First-principles data

* Ti3N4 (space group C2/m): LDA E_f -1.75 eV atom⁻¹